low-density a-InGaZnO4 model with ρ = 4.75 g·cm⁻³, nearest metal to an H on metal at an O vacancy holding two H (charge 0)
functional: r2SCAN
remark: such values missed their lab check; a learned potential made the glass
absolute ⁷¹Ga C_Q (highest of 6 sites where that metal is Ga): 37.7 MHz
site-to-site variation (1σ) in the magnitude of the ⁷¹Ga nuclear quadrupole coupling constant C_Q among 6 gallium sites: 9.6 MHz